Simulation summary

CrPu2VO6 [P21/c] was studied in r²SCAN, where its enthalpy of formation equals -3.06 eV atom⁻¹. Within r2SCAN+rVV10, RhNbI7 [C2/m] is found to have an enthalpy of formation of -0.43 eV atom⁻¹. Within r2SCAN+rVV10, sodium hexachloropalladate(IV) [P21/c] is found to have an enthalpy of formation of -1.32 eV atom⁻¹. Sr2BN2I [P21/m] was studied in r²SCAN, where its enthalpy of formation equals -1.49 eV atom⁻¹. Within r2SCAN+rVV10, PtCd3Zn [P213] is found to have an enthalpy of formation of -0.28 eV atom⁻¹. Within r²SCAN, CsCuZrSe3 [Cmcm] is found to have an enthalpy of formation of -1.34 eV atom⁻¹. Within r2SCAN+rVV10, K2Cu3Cl2F6 [R-3m] is found to have an enthalpy of formation of -1.95 eV atom⁻¹. KRu3O6 [P-1] was studied in r²SCAN, where its enthalpy of formation equals -1.25 eV atom⁻¹. Sr2FeSbO6 [P21/c] was studied in r2SCAN+U, where its enthalpy of formation equals -2.46 eV atom⁻¹. UZrN2 [R-3m] was studied in r²SCAN, where its enthalpy of formation equals -1.79 eV atom⁻¹. ScAlF6 [Fm-3m] was studied in r²SCAN, where its enthalpy of formation equals -4.07 eV atom⁻¹. Within GGA-PBE, LaSn [Pnma] is found to have an enthalpy of formation of -0.80 eV atom⁻¹. dibromine trioxide [P1] was studied in r2SCAN+rVV10, where its enthalpy of formation equals 0.30 eV atom⁻¹. Within GGA-PBE, Ti3InB4 [P-6m2] is found to have an enthalpy of formation of -0.85 eV atom⁻¹. Li8AlAs [R-3m] was studied in GGA-PBE, where its enthalpy of formation equals -0.29 eV atom⁻¹. Within HSEsol, CsLiMg2Bi2 [P4/nmm] is found to have an enthalpy of formation of -0.57 eV atom⁻¹.